Computed values

When AlAu2Hf(10-10) surface (No. 194) (3.8 Å film) is calculated with WC, the DOS near EF (about ±0.2 eV) is 1.120 states/eV per atom.
We ran r2SCAN on RuMnCaGe2(100) surface (No. 119) (6.0 Å film) and found that its DOS near EF (about ±0.2 eV) is 0.491 states/eV per atom, its near-EF spin polarization is -7.86 % and its maximum site-projected spin moment is 3.657 Bohr magnetons.
When a 2D form of Ta2S (No. 129) (2 layers) is calculated with r2SCAN+SOC, the DOS near EF (about ±0.2 eV) is 0.494 states/eV per atom.
When the (001) surface of PdIn (P213) (5.2 Å film) is calculated with r2SCAN (remark: doubtful), the DOS near EF (about ±0.2 eV) is 0.514 states/eV per atom.
We ran r2SCAN+D3(BJ)-ATM on Al4ScY3(110) surface (No. 123) (7.4 Å film) and found that its DOS near EF (about ±0.2 eV) is 0.894 states/eV per atom.
We ran HSE06 on MnZrGe2(101) surface (No. 129) (10.4 Å film) and found that its DOS near EF (about ±0.2 eV) is 0.324 states/eV per atom, its near-EF spin polarization is 24.74 % and its maximum site-projected spin moment is 4.219 Bohr magnetons.
We ran PBEsol on Rh6Ti2B (No. 225) and found that its DOS near EF (about ±0.2 eV) is 0.565 states/eV per atom.
When Al3Cu4Ir3(100) surface (No. 10) (5.6 Å film) is calculated with r2SCAN+SOC, the DOS near EF (about ±0.2 eV) is 0.488 states/eV per atom.
When Mo6V (No. 166) is calculated with HSE06, the DOS near EF (about ±0.2 eV) is 0.401 states/eV per atom.
We ran PBEsol on the (110) surface of RhCo2Ni (P4mm) (3.6 Å film) and found that its DOS near EF (about ±0.2 eV) is 1.556 states/eV per atom, its near-EF spin polarization is -47.54 % and its maximum site-projected spin moment is 1.900 Bohr magnetons.
When GaPt2Y (No. 194) is calculated with PBEsol, the DOS near EF (about ±0.2 eV) is 0.498 states/eV per atom, the G_VRH is 48.02 GPa, the VRH Young's modulus is 129.8 GPa, the elastic tensor component C11 is 215.9 GPa, the elastic tensor component C12 is 144.5 GPa and the elastic tensor component C13 is 97.69 GPa.
When the (10-10) surface of Y3NiIn3Sn2 (P-62m) (19.5 Å film) is calculated with PBEsol, the DOS near EF (about ±0.2 eV) is 0.518 states/eV per atom.
We ran PBEsol on a thin (11-20)-oriented layer of Fe2LaSi (about 8 Å thick (on the ordered crystal's own axes), with Os for the outermost Fe) and found that its DOS near EF (about ±0.2 eV) is 0.758 states/eV per atom, its near-EF spin polarization is 4.53 % and its maximum site-projected spin moment is 1.753 Bohr magnetons.
When the (110) surface of MgScZr2 (Pmm2) (5.1 Å film) is calculated with LDA, the DOS near EF (about ±0.2 eV) is 1.237 states/eV per atom.
We ran r2SCAN+SOC on L12 Pt3Mg(111) surface (11.3 Å film) and found that its DOS near EF (about ±0.2 eV) is 0.841 states/eV per atom.
When InAgPdRh(110) surface (No. 216) (6.7 Å film) is calculated with r2SCAN-L, the DOS near EF (about ±0.2 eV) is 0.515 states/eV per atom.
When NiCo3Mn4(110) surface (No. 123) (4.0 Å film) is calculated with PBEsol, the DOS near EF (about ±0.2 eV) is 1.429 states/eV per atom, the near-EF spin polarization is 43.46 % and the maximum site-projected spin moment is 3.326 Bohr magnetons.
When a (001) film of Ni4Au2Sn7 (about 8 Å thick (on the ordered crystal's own axes), with Si for the outermost Sn) is calculated with r2SCAN, the DOS near EF (about ±0.2 eV) is 0.538 states/eV per atom.
When a thin (001)-oriented layer of CuAg8 (about 11 Å thick ({311} on the underlying cubic axes), with Zn for the outermost Ag) is calculated with r2SCAN, the DOS near EF (about ±0.2 eV) is 0.329 states/eV per atom.
When PtU(001) surface (No. 63) (4.0 Å film) is calculated with PBEsol+SOC, the DOS near EF (about ±0.2 eV) is 3.291 states/eV per atom, the maximum site-projected spin moment is 1.616 Bohr magnetons and the magnitude of the largest atomic orbital magnetic moment is 1.348 Bohr magnetons.
When a thin (11-20)-oriented layer of HfN (hafnium mononitride) (about 8 Å thick) is calculated with BEEF-vdW, the DOS near EF (about ±0.2 eV) is 0.329 states/eV per atom.
When PtIr2Fe(100) surface (No. 119) (5.7 Å film) is calculated with HSE06, the DOS near EF (about ±0.2 eV) is 0.556 states/eV per atom, the near-EF spin polarization is -25.10 % and the maximum site-projected spin moment is 3.684 Bohr magnetons.
We ran SG4 on AlB3As4(11-20) surface (No. 160) (5.2 Å film) and found that its DOS near EF (about ±0.2 eV) is 0.377 states/eV per atom.
When TlHg(110) surface (No. 221) (13.3 Å film) is calculated with r2SCAN+SOC, the DOS near EF (about ±0.2 eV) is 0.484 states/eV per atom.